Calculated properties

When a vacancy–scandium defect pair (V_{O}–Sc_{Hf}) in ordered Hf₀.₅Zr₀.₅O₂ [No. 7] (polar orthorhombic phase, Hf and Zr in alternate (001) planes, charge 0, spin 1/2, on the O site with 2 Hf and 1 Zr at a mean 2.11 Å, about C1 symmetry, nucleus: Sc with 6 O at 2.11 to 2.29 Å, part of the defect, 3.91 Å from the atom with the most spin) is calculated with HSE (remark: transition-metal guests' couplings missed their lab check), the ⁴⁵Sc HFC principal component Aii (smallest by absolute value) is 76.7 MHz, the ⁴⁵Sc A-tensor principal component of intermediate magnitude is 80.8 MHz, the largest-magnitude principal value of the ⁴⁵Sc hyperfine tensor is 116 MHz and the core-polarisation contribution to A_iso(⁴⁵Sc) is -11.7 MHz.
We ran HSE on a hydrogen–scandium defect pair (Hᵢ–Sc_{Hf}) in HfO₂ (hafnium(IV) oxide) [No. 29] (charge -1, spin 1/2, about C1 symmetry, nucleus: Sc with 7 O at 2.11 to 2.31 Å and 1 H at 2.39 Å, part of the defect, 2.39 Å from the atom with the most spin) (remark: transition-metal guests' couplings missed their lab check; this charge is never the stable one; the electron may be partly the host's own) and found that its ⁴⁵Sc HFC principal component Aii (smallest by absolute value) is -3.04 MHz, its ⁴⁵Sc A-tensor principal component of intermediate magnitude is -3.49 MHz, its largest-magnitude principal value of the ⁴⁵Sc hyperfine tensor is -4.75 MHz and its core-polarisation contribution to A_iso(⁴⁵Sc) is -0.74 MHz.